Computed values

DFT (r2SCAN) run on scandium vanadate (space group P2/c) finished: net spin moment = 0.0 μB/atom
r2SCAN+rVV10 run on Mg2RhAgSb2 (space group P-42m) finished: net spin moment = 0.0 μB/atom
BEEF-vdW run on As2 Ca2 Cu1 Ni1 (space group P6̄m2) finished: net spin moment = 0.0 μB/atom
r2SCAN+rVV10 run on Al2 Cd3 P8 Si3 (space group Pc) finished: net spin moment = 0.0 μB/atom
DFT (r2SCAN) run on Cu3 Ir8 Si8 Ta5 Ti3 (space group Amm2) finished: net spin moment = 0.0 μB/atom
DFT (r2SCAN) run on Li4CaCr3O12 (space group I-42d) finished: net spin moment = 0.0 μB/atom
DFT (r2SCAN) run on C1 Sb3 Zr5 (space group P6₃/mcm) finished: net spin moment = 0.0 μB/atom
r2SCAN+rVV10 run on LiMgCl3 (space group R3c) finished: net spin moment = 0.0 μB/atom
DFT (PBEsol) run on TlCuIn2S4 (space group I-42m) finished: net spin moment = 0.0 μB/atom
DFT (r2SCAN) run on In1 Na1 Te2 (space group I4/mcm) finished: net spin moment = 0.0 μB/atom
r2SCAN+rVV10 run on As3 Ga1 In2 (space group Cmc2₁) finished: net spin moment = 0.0 μB/atom
DFT (r2SCAN) run on Ba18 Bi1 Mo6 O54 Y11 (space group C2/m) finished: net spin moment = 0.0 μB/atom